Calculated properties

Crystal	Space group	Method	Remark	Result
BaIn2ZrF8	P2/m, monoclinic	DFT (r2SCAN)	-	a-axis electron effective mass 0.39 m_e; electron m* (∥ b) 1.1 m_e; electron effective mass perpendicular to the ab plane 1.3 m_e
NiPd2Sn4	R-3m, rhombohedral	DFT (r2SCAN)	-	cell volume per atom 20.2 Å³/atom
Ca2AgZn16	R3m, rhombohedral	DFT (r2SCAN)	-	dNN(Zn–Zn) 2.56 Å; nearest-neighbour Ag–Zn distance 2.68 Å; nearest-neighbour Ca–Zn distance 3.04 Å; nearest-neighbour Ca–Ag distance 3.13 Å
RbLiSiF6	P312	DFT (r2SCAN)	-	number of 4p electrons per rubidium atom in filled states 6.0; DOS-weighted average of E − E_VBM over occupied Rb 4p states -6.26 eV; number of 3p electrons per silicon atom in filled states 0.6; DOS-weighted average of E − E_VBM over occupied Si 3p states -3.75 eV; number of 2p electrons per fluorine atom in filled states 5.7; DOS-weighted average of E − E_VBM over occupied F 2p states -1.67 eV
La2O3-type U2N3	-	DFT (r2SCAN)	-	R(450 nm) 38 %; R(550 nm) 33 %; R(633 nm) 27 %; R(650 nm) 26 %
Na6Au7Cd16	Fm-3m, cubic	DFT (r2SCAN)	-	Im ε_inter at ħω = 0.5 eV 130; Im ε_inter at ħω = 0.75 eV 72; Im ε_inter at ħω = 1 eV 38; Im ε_inter at ħω = 1.25 eV 28; Im ε_inter at ħω = 1.5 eV 27; Im ε_inter at ħω = 2 eV 17
TiAuAl	P6_3/mmc, hexagonal	DFT (r2SCAN)	-	ρλ product along the least favorable axis 30.7 ×10⁻¹⁶ Ω m²
Li3InRh2O6	C2/m, monoclinic	r²SCAN shifted to the HSE06 gap	-	index of refraction at 589 nm for light polarized perpendicular to the ab-plane 2.13; refractive index along the a axis at 589 nm 2.32; refractive index at 589 nm for light polarized along b 2.36
Y6RuSn2	P-62m, hexagonal	DFT (r2SCAN)	-	density of states at the Fermi level 0.47 per eV per atom
Au2InAl	P2_1/m, monoclinic	DFT (r2SCAN)	-	density of states at the Fermi level 0.25 per eV per atom
LiInBr4	P-42c, tetragonal	r²SCAN+rVV10 shifted to the HSE06 gap	-	optical absorption edge at 1 μm⁻¹ (direct transitions only) 4.11 eV; theoretical absorption threshold measured from the band-gap energy 0.03 eV; optical absorption edge at 10 μm⁻¹ (direct transitions only) 4.60 eV; absorption coefficient at 589 nm from direct transitions 0.00 per μm; ideal solar cell efficiency for a 0.5 μm thick absorber with direct absorption only 0.0 %
Rb4Sm3NpS8	R-3m, rhombohedral	hybrid DFT (HSE06)	4f levels left out	theoretical bandgap energy 1.83 eV